DFT results

InSe (0001) (P-6m2) covered by Cu3Ge (001) (Pmmn) was studied in r²SCAN+rVV10 with HSE06 band edges (remark: this method failed a lab check: a barrier's change between two metals on one substrate), where its Schottky barrier height for electrons equals -0.227 eV and its Schottky barrier height for holes equals 1.33 eV.
InSe (0001) (R3m) covered by Al (110) (Fm-3m) was studied in r²SCAN+rVV10 with HSE06 band edges (remark: this method failed a lab check: a barrier's change between two metals on one substrate), where its Schottky barrier height for electrons equals -0.245 eV and its Schottky barrier height for holes equals 1.37 eV.
Within r²SCAN+rVV10 with HSE06 band edges, Ba2SnO4 (001) (I4/mmm) covered by Ir (100) (Fm-3m) (remark: this method failed a lab check: a barrier's change between two metals on one substrate) is found to have a Schottky barrier height for electrons of 1.44 eV and a Schottky barrier height for holes of 2.98 eV.
Within r²SCAN+rVV10 with HSE06 band edges, BeSe (110) (F-43m) covered by Li (110) (Im-3m) (remark: this method failed a lab check: a barrier's change between two metals on one substrate) is found to have a Schottky barrier height for electrons of 1.12 eV and a Schottky barrier height for holes of 2.22 eV.
Within r²SCAN+rVV10 with HSE06 band edges, the Rh (111)/phosphorene monolayer junction (remark: the sheet didn't stay whole; this method failed a lab check: a barrier's change between two contacts, against spectra) is found to have a Schottky barrier height for electrons of 0.534 eV and a Schottky barrier height for holes of 0.983 eV.
Within r²SCAN+rVV10 with HSE06 band edges, Al2O3 (100) (C2/m) covered by Cu (100) (Fm-3m) (remark: this method failed a lab check: a barrier's change between two metals on one substrate) is found to have a Schottky barrier height for electrons of 2.55 eV and a Schottky barrier height for holes of 4.08 eV. In experiments on Cu on Al2O3 (amorphous), the Schottky barrier for electrons is 3.6 eV (ALD film on (100) Si, not crystallized, internal photoemission).
Within r²SCAN+rVV10 with HSE06 band edges, Fm-3m Au(111) on Pmn21 Cu2CdSiSe4(010) (remark: this method failed a lab check: a barrier's change between two metals on one substrate) is found to have a Schottky barrier height for electrons of 0.650 eV and a Schottky barrier height for holes of 0.924 eV.
AgLaOS (001) (P4/nmm) covered by ZrC (100) (Fm-3m) was studied in r²SCAN+rVV10 with HSE06 band edges (remark: this method failed a lab check: a barrier's change between two metals on one substrate), where its Schottky barrier height for electrons equals 1.33 eV and its Schottky barrier height for holes equals 1.06 eV.
BaTiO3 (11-20) (R3m) covered by SrTl (110) (Pm-3m) was studied in r²SCAN+rVV10 with HSE06 band edges (remark: this method failed a lab check: a barrier's change between two metals on one substrate), where its Schottky barrier height for electrons equals 0.226 eV and its Schottky barrier height for holes equals 3.44 eV.
Within r²SCAN+rVV10 with HSE06 band edges, Sm2O2Te (102) (I4/mmm) covered by Ta4AlC3 (0001) (P63/mmc) (remark: this method failed a lab check: a barrier's change between two metals on one substrate; 4f levels left out) is found to have a Schottky barrier height for electrons of 0.436 eV and a Schottky barrier height for holes of 1.59 eV.
Within r²SCAN+rVV10 with HSE06 band edges, Cu2CdSiS4 (110) (Pmn21) covered by Ni3B (001) (Pnma) (remark: this method failed a lab check: a barrier's change between two metals on one substrate) is found to have a Schottky barrier height for electrons of 1.14 eV and a Schottky barrier height for holes of 1.22 eV.
Si2N2O (010) (Cmc21) covered by Ba2Nb5O9 (001) (P4/mmm) was studied in r²SCAN+rVV10 with HSE06 band edges (remark: this method failed a lab check: a barrier's change between two metals on one substrate), where its Schottky barrier height for electrons equals 4.14 eV and its Schottky barrier height for holes equals 2.51 eV.
HfGeO4 (112) (I41/a) covered by AuSn4 (010) (Ccce) was studied in r²SCAN+rVV10 with HSE06 band edges (remark: this method failed a lab check: a barrier's change between two metals on one substrate), where its Schottky barrier height for electrons equals 2.55 eV and its Schottky barrier height for holes equals 3.69 eV.
MoS2 (0001) (P63/mmc) covered by FePt (101) (P4/mmm) was studied in r²SCAN+rVV10 with HSE06 band edges (remark: this method failed a lab check: a barrier's change between two metals on one substrate), where its Schottky barrier height for electrons equals 0.540 eV and its Schottky barrier height for holes equals 0.906 eV.
Within r²SCAN+rVV10 with HSE06 band edges, MnF2 (101) (P42/mnm) covered by Ag (111) (Fm-3m) (remark: this method failed a lab check: a barrier's change between two metals on one substrate) is found to have a Schottky barrier height for electrons of 2.22 eV and a Schottky barrier height for holes of 2.60 eV.
Within r²SCAN+rVV10 with HSE06 band edges, AgInTe2 (110) (I-42d) covered by Nb3Te (110) (Pm-3n) (remark: this method failed a lab check: a barrier's change between two metals on one substrate) is found to have a Schottky barrier height for electrons of 0.373 eV and a Schottky barrier height for holes of 0.423 eV.
Bi4Ge3O12 (100) (I-43d) covered by Al (100) (Fm-3m) was studied in r²SCAN+rVV10 with HSE06 band edges (remark: this method failed a lab check: a barrier's change between two metals on one substrate), where its Schottky barrier height for electrons equals 1.45 eV and its Schottky barrier height for holes equals 3.13 eV.
Within r²SCAN+rVV10 with HSE06 band edges, CdP2 (100) (Pna21) covered by TiN (100) (Fm-3m) (remark: this method failed a lab check: a barrier's change between two metals on one substrate) is found to have a Schottky barrier height for electrons of 0.660 eV and a Schottky barrier height for holes of 1.46 eV.
Ga7Te10 (01-12) (R32) covered by PrH2 (111) (Fm-3m) was studied in r²SCAN+rVV10 with HSE06 band edges (remark: this method failed a lab check: a barrier's change between two metals on one substrate; 4f levels left out), where its Schottky barrier height for electrons equals 0.532 eV and its Schottky barrier height for holes equals 0.956 eV.
Pd2Si on BP(001) was studied in r²SCAN with HSE06 band edges (remark: this method failed a lab check: a barrier's change between two contacts on one III–V crystal; this method failed a lab check: a barrier's change between two nitrides or other such compounds on Si or Ge), where its Schottky barrier height for electrons equals 1.45 eV and its Schottky barrier height for holes equals 0.496 eV.
Within r²SCAN+rVV10 with HSE06 band edges, AgCuS (010) (Cmcm) covered by Co2FeAl (100) (Fm-3m) (remark: this method failed a lab check: a barrier's change between two metals on one substrate) is found to have a Schottky barrier height for electrons of 0.378 eV and a Schottky barrier height for holes of 0.751 eV.
Fdd2 Y3Ge5(011) on P-421m BaTe3(001) was studied in r²SCAN+rVV10 with HSE06 band edges (remark: this method failed a lab check: a barrier's change between two metals on one substrate), where its Schottky barrier height for electrons equals 0.504 eV and its Schottky barrier height for holes equals 0.879 eV.
MgTa2O6 (101) (P42/mnm) covered by Ti2AlC (0001) (P63/mmc) was studied in r²SCAN+rVV10 with HSE06 band edges (remark: this method failed a lab check: a barrier's change between two metals on one substrate), where its Schottky barrier height for electrons equals 0.310 eV and its Schottky barrier height for holes equals 4.13 eV.
Within r²SCAN+rVV10 with HSE06 band edges, Pm-3m TbMg(100) on P4/nmm WO3(001) (remark: this method failed a lab check: a barrier's change between two metals on one substrate; 4f levels left out) is found to have a Schottky barrier height for electrons of -0.978 eV and a Schottky barrier height for holes of 2.64 eV.